crystal & symmetry & method & result \\
\hline
Cs2 H4 Hg2 Pd1 & I4/mmm, No. 139 & r²SCAN shifted to the HSE06 gap & refractive index at long wavelengths 3.33; refractive index at 589 nm 1.89 \\
Cl9 K3 Na1 V2 & C2/m, No. 12 & r²SCAN+U+rVV10 shifted to the HSE06 gap & refractive index at long wavelengths 2.46; electronic permittivity 6.90; refractive index at 589 nm 1.73; birefringence at long wavelengths 1.964; birefringence at 589 nm 0.275; onset of direct absorption at 1 per μm 0.54 eV \\
Li$_2$FeCl$_4$ (lithium iron(II) chloride) & Cmmm, No. 65 & r²SCAN+U shifted to the HSE06 gap & refractive index at long wavelengths 1.77; electronic permittivity 3.15; refractive index at 589 nm 1.80; birefringence at long wavelengths 0.026; birefringence at 589 nm 0.030; Abbe number 39 \\
Ba3 Bi1 Hf2 O9 & P$\bar{3}$m1, No. 164 & r²SCAN shifted to the HSE06 gap & refractive index at long wavelengths 2.40; electronic permittivity 5.74; refractive index at 589 nm 2.02; birefringence at long wavelengths 0.001; birefringence at 589 nm 0.006; onset of direct absorption at 1 per μm 1.30 eV \\
Rb2CeTbSe4 & P2/m & r²SCAN+rVV10 shifted to the HSE06 gap & refractive index at long wavelengths 2.09; electronic permittivity 4.35; refractive index at 589 nm 2.15; birefringence at long wavelengths 0.093; birefringence at 589 nm 0.111; Abbe number 21 \\
HgCrF6 & P-1 & r²SCAN+U shifted to the HSE06 gap & refractive index at long wavelengths 1.72; electronic permittivity 2.95; refractive index at 589 nm 1.76; birefringence at long wavelengths 0.128; birefringence at 589 nm 0.159; Abbe number 18 \\
GeNbSe4 & P21 & r²SCAN+rVV10 shifted to the HSE06 gap & refractive index at long wavelengths 3.26; electronic permittivity 10.7; refractive index at 589 nm 3.46; birefringence at long wavelengths 0.369; birefringence at 589 nm 0.973; onset of direct absorption at 1 per μm 1.41 eV \\
Ce2 I1 La1 O4 & P4/mmm, No. 123 & r²SCAN+U shifted to the HSE06 gap & refractive index at long wavelengths 2.04; electronic permittivity 4.15; refractive index at 589 nm 2.10; birefringence at long wavelengths 0.101; birefringence at 589 nm 0.126; onset of direct absorption at 1 per μm 2.94 eV \\
Ca4 N4 Ta1 & P$\bar{1}$, No. 2 & r²SCAN shifted to the HSE06 gap & refractive index at long wavelengths 2.63; electronic permittivity 6.91; refractive index at 589 nm 2.28; birefringence at long wavelengths 0.132; birefringence at 589 nm 0.211; onset of direct absorption at 1 per μm 1.10 eV \\
Br1 Ce2 Cl3 H2 & P3m1, No. 156 & r²SCAN+rVV10 shifted to the HSE06 gap & refractive index at long wavelengths 1.83; electronic permittivity 3.34; refractive index at 589 nm 1.85; birefringence at long wavelengths 0.119; birefringence at 589 nm 0.132; Abbe number 44 \\
NdCrO4 & I41/amd & r²SCAN+U shifted to the HSE06 gap & refractive index at long wavelengths 2.03; electronic permittivity 4.11; refractive index at 589 nm 2.10; birefringence at long wavelengths 0.138; birefringence at 589 nm 0.123; onset of direct absorption at 1 per μm 2.34 eV \\
Cl3 Mo1 S2 & P2$_1$/c, No. 14 & r²SCAN+U+rVV10 shifted to the HSE06 gap & refractive index at long wavelengths 2.48; electronic permittivity 6.13; refractive index at 589 nm 2.77; birefringence at long wavelengths 0.139; birefringence at 589 nm 0.244; onset of direct absorption at 1 per μm 2.37 eV \\